Computed values

Formula & System & Theory & Remark & Result \\
\hline
first-order saddle point on the gas-phase ligand-exchange pathway from SiF$_{4}$ + Al(C$_{2}$H$_{5}$)$_{3}$ to SiF$_{3}$CH$_{2}$CH$_{3}$ + Al(C$_{2}$H$_{5}$)$_{2}$F & singlet PES & ωB97X-D3(BJ) & - & magnitude of the imaginary wavenumber 116 cm⁻¹; Hirshfeld partial charge summed over the first reactant's atoms -0.04 e \\
the transition state of the gas-phase reaction Si(CH3)3(NHSi(CH3)3) + Si(NH2)4 → Si(CH3)3(NHSi(NH2)3) + Si(CH3)3(NH2) & singlet path; second reactant: a molecular model of an amino group; surface modeled: silicon nitride & ωB97X-D3(BJ) & - & magnitude of the imaginary wavenumber 354 cm⁻¹; Hirshfeld partial charge summed over the first reactant's atoms 0.18 e \\
transition state of the gas-phase reaction SiCl(CH3)3 + Si(OH)3(Si(OH)3) → Si(CH3)3(Si(OH)3) + SiCl(OH)3 & singlet path; second reactant: a molecular model of an oxygen vacancy, which is an Si-Si bond; surface modeled: silica & ωB97X-D3(BJ) & another of the model's groups binds in the highest saddle, which may lie too low & magnitude of the imaginary wavenumber 89 cm⁻¹; length of the additional Si–Si bond between the two reactants 2.76 Å; additional inter-reactant Si–Si bond order (Mayer) 0.37; Cl–H distance for the extra bond between the two reactants 2.10 Å; MBO(Cl–H) for the additional bond between reactants 1 and 2 0.14; Hirshfeld partial charge summed over the first reactant's atoms -0.10 e \\
the transition state of the gas-phase protolysis SiH2Cl2 + CH3CH(CH3)OH → SiH2ClOCH(CH3)2 + HCl & singlet path & ωB97X-D3(BJ) & - & magnitude of the imaginary wavenumber 183 cm⁻¹; Hirshfeld partial charge summed over the first reactant's atoms -0.26 e \\
first-order saddle point on the gas-phase ligand-exchange pathway from SiF$_{4}$ + AlH(CH$_{3}$)$_{2}$ to SiHF$_{3}$ + Al(CH$_{3}$)$_{2}$F & spin multiplicity 1, reaction step 2/2 & ωB97X-D3(BJ) & - & magnitude of the imaginary wavenumber 83 cm⁻¹; Si–Al distance for the extra bond between the two reactants 2.73 Å; MBO(Si–Al) for the additional bond between reactants 1 and 2 0.18; Hirshfeld partial charge summed over the first reactant's atoms -0.16 e \\
transition state of the gas-phase reaction Si(CH3)3(N(CH3)2) + Si(OH)(OSiH3)3 → Si(CH3)3(OSi(OSiH3)3) + HN(CH3)2 & singlet path; second reactant: a molecular model of a lone silanol; surface modeled: silica & ωB97X-D3(BJ) & - & magnitude of the imaginary wavenumber 105 cm⁻¹; Hirshfeld partial charge summed over the first reactant's atoms 0.40 e \\
transition state of the gas-phase reaction HfCpCl3 + HOSiH2OSiH2OH → Hf(OSiH2OSiH2OH)CpCl2 + HCl & singlet path; path: proton relay through the neighboring OH; second reactant: a molecular model of a pair of neighbouring silanols; surface modeled: silica & ωB97X-D3(BJ) & - & magnitude of the imaginary wavenumber 342 cm⁻¹; Hirshfeld partial charge summed over the first reactant's atoms 0.00 e \\
the transition state of the gas-phase reaction HfCpCl3 + SiF(OH)(OSiH3)2 → Hf(OSiF(OSiH3)2)CpCl2 + HCl & singlet path; second reactant: a molecular model of a silanol beside a fluoride; surface modeled: silica & ωB97X-D3(BJ) & - & magnitude of the imaginary wavenumber 325 cm⁻¹; Hirshfeld partial charge summed over the first reactant's atoms 0.18 e \\
transition state of the gas-phase reaction MoOCl4 + B(OH)(OSiH3)2 → MoO(OB(OSiH3)2)Cl3 + HCl & singlet path; second reactant: a molecular model of boron's hydroxyl; surface modeled: silica & ωB97X-D3(BJ) & - & magnitude of the imaginary wavenumber 823 cm⁻¹; Hirshfeld partial charge summed over the first reactant's atoms 0.05 e \\
transition state of the gas-phase reaction MoO2Br2 + Si(OH)(NH2)3 → MoO2(OSi(NH2)3)Br + HBr & singlet path; second reactant: a molecular model of a silanol on nitride; surface modeled: silicon nitride & ωB97X-D3(BJ) & another of the model's groups binds in the highest saddle, which may lie too low & magnitude of the imaginary wavenumber 535 cm⁻¹; Mo–N distance for the extra bond between the two reactants 2.24 Å; MBO(Mo–N) for the additional bond between reactants 1 and 2 0.51; Hirshfeld partial charge summed over the first reactant's atoms -0.19 e \\
the transition state of the gas-phase protolysis MoO2Cl2 + N2H4 → MoO2(NH2NH)Cl + HCl & singlet path & ωB97X-D3(BJ) & - & magnitude of the imaginary wavenumber 46 cm⁻¹; Cl–H distance for the extra bond between the two reactants 2.02 Å; MBO(Cl–H) for the additional bond between reactants 1 and 2 0.23; Hirshfeld partial charge summed over the first reactant's atoms -0.37 e \\
the transition state of the gas-phase ligand exchange CuCl + SiH2Cl2 → CuH + SiHCl3 & singlet path & ωB97X-D3(BJ) & - & magnitude of the imaginary wavenumber 155 cm⁻¹; Cu–Si distance for the extra bond between the two reactants 2.27 Å; MBO(Cu–Si) for the additional bond between reactants 1 and 2 0.62; Hirshfeld partial charge summed over the first reactant's atoms 0.13 e \\
TS of the ligand exchange MoF6(g) + AlCl3(g) → MoClF5(g) + AlCl2F(g) & singlet pathway, elementary step 2 of 2 & ωB97X-D3(BJ) & - & magnitude of the imaginary wavenumber 82 cm⁻¹; Hirshfeld partial charge summed over the first reactant's atoms 0.07 e \\
transition state of the gas-phase silylation Rh(acac)(cod) + Si2H6 → Rh(SiH3)(cod) + SiH3OC(CH3)(CHC(CH3)(O)) & singlet path, step 1 of 2; acac: acetylacetonate, cod: 1,5-cyclooctadiene & ωB97X-D3(BJ) & - & magnitude of the imaginary wavenumber 136 cm⁻¹; Rh–Si distance for the extra bond between the two reactants 2.92 Å; MBO(Rh–Si) for the additional bond between reactants 1 and 2 0.18; Hirshfeld partial charge summed over the first reactant's atoms 0.13 e \\
first-order saddle point on the gas-phase ligand-exchange pathway from Ir(CH$_{2}$CHCH$_{2}$)(CO)$_{3}$ + SiH$_{2}$Cl$_{2}$ to IrCl(CO)$_{3}$ + SiH$_{2}$ClCH$_{2}$CHCH$_{2}$ & singlet PES & ωB97X-D3(BJ) & - & magnitude of the imaginary wavenumber 91 cm⁻¹; Hirshfeld partial charge summed over the first reactant's atoms 0.54 e \\
the transition state of the gas-phase ligand exchange TiBr4 + SiH3N(CH3)2 → Ti(N(CH3)2)Br3 + SiH3Br & singlet path & ωB97X-D3(BJ) & - & magnitude of the imaginary wavenumber 112 cm⁻¹; Hirshfeld partial charge summed over the first reactant's atoms -0.04 e \\